Computed values

When the reaction O-H* + Ti(OiPr)4 → O-Ti(OiPr)3* + iPrOH (first ligand exchange) on amorphous HfO2 with 6.7 OH per nm² (1.19 nm² cell) is calculated with rev-vdW-DF2//r²SCAN+rVV10 (remark: r2SCAN+rVV10 missed its lab check on barriers; crowded by its periodic images; one patch of a glass that a learned potential made), the forward reaction barrier from the adsorbed state is 0.38 eV, the E$_{TS}$ − E(separated reactants) is -1.72 eV and the reverse barrier from the adsorbed products is 0.20 eV. When the etch step H2O2(g) → H2O (near the surface, with no covalent bond to it) + O (on the site's own Ge and its neighbour Si), with the surface's Ge-Si (the named bond) parted (the first reaction of H2O2 near the Ge-Si dimer bond of (*Si)2(*SiH)GeH; Ge in place of the reacting Si atom) on (2×1)-reconstructed Si(100) carrying one H on every dimer atom (surface area of 1.18 nm² per cell) is calculated with RPBE//r²SCAN+rVV10 (remark: r2SCAN+rVV10 missed its lab check on barriers; another bond may react more easily), the intrinsic barrier from the adsorbed state is 0.72 eV, the E$_{TS}$ − E$_{separated}$ reactants is 0.81 eV, the reverse reaction barrier is 4.70 eV and the overall energy barrier (largest energy rise from any state to any later state) is 0.81 eV. We ran ωB97M-V//r²SCAN+rVV10 on the reaction Hf(NMe2)4 → Hf(NMe2)3* + NMe2* (dissociative adsorption) on bare β-Si$_3$N$_4$(0001) (A = 1.50 nm² per surface cell) (remark: r2SCAN+rVV10 missed its lab check on barriers; a higher saddle may lie on the way; the saddle may be that of another motion) and found that its forward reaction barrier from the adsorbed state is 0.75 eV and its E$_{TS}$ − E(separated reactants) is -5.73 eV. When the etch step (*O)2ZrF2 + HF(g) → (*O)ZrF3···*OH (HF adding across the Zr-O back bond; once the site has reacted with 1 HF; Zr in place of the reacting Si atom; the site also has a dative bond to *OH) on α-cristobalite SiO$_2$(101) with 4.9 single Si-OH groups per nm² (surface area of 1.63 nm² per cell) is calculated with ωB97M-V//r²SCAN+rVV10 (remark: r2SCAN+rVV10 missed its lab check on barriers), the intrinsic barrier from the adsorbed state is 0.25 eV, the E$_{TS}$ − E$_{separated}$ reactants is -0.36 eV and the reverse reaction barrier is 0.37 eV. When the reaction ZnEt2 → ZnEt* + Et* (dissociative adsorption) on 0.5 ML O/Mo(110) in the (2×1) phase with O in threefold hollows (A = 1.12 nm² per surface cell) is calculated with RPBE//r²SCAN+rVV10 (remark: r2SCAN+rVV10 missed its lab check on barriers), the forward reaction barrier from the adsorbed state is 0.03 eV, the E$_{TS}$ − E(separated reactants) is 0.50 eV, the E$_a$,rev is 0.74 eV and the overall activation energy, largest rise from any state to a later one is 0.50 eV. We ran HSE06-D3(BJ)//r²SCAN+rVV10 on the etch step Cl2(g) → Cl (near the surface, with no covalent bond to it) + Cl (on its neighbour Ge), with the surface's Ge-Ge parted (the first reaction of Cl2 near the Ge-Ge back bond of (*Ge)3GeCl) on Ge(111) with one Cl bonded to every outermost Ge atom (surface area of 1.25 nm² per cell) (remark: r2SCAN+rVV10 missed its lab check on barriers; another bond may react more easily; its electronic state is in doubt) and found that its intrinsic barrier from the adsorbed state is 1.97 eV, its E$_{TS}$ − E$_{separated}$ reactants is 1.79 eV, its reverse reaction barrier is 0.20 eV and its overall energy barrier (largest energy rise from any state to any later state) is 1.97 eV. We ran RPBE//r²SCAN+rVV10 on the reaction RuCp2 → C10H9Ru* + H* (dissociative adsorption) on bare Ru(0001) (1.01 nm² cell) (remark: r2SCAN+rVV10 missed its lab check on barriers) and found that its forward reaction barrier from the adsorbed state is 0.17 eV, its E$_{TS}$ − E(separated reactants) is 0.82 eV, its E$_a$,rev is 0.76 eV and its overall activation energy, largest rise from any state to a later one is 0.82 eV. When the etch step *NbOCl + *Cl → NbOCl2(g) (the Nb is an adatom, and takes Cl from the terrace) on Nb(110) with 4.9 Cl/nm² on the terrace (surface area of 1.23 nm² per cell) is calculated with r²SCAN+rVV10 (remark: not checked against measurements; the saddle may be that of another motion), the E$_a$ is 0.70 eV and the reverse barrier from the adsorbed products is 0.28 eV.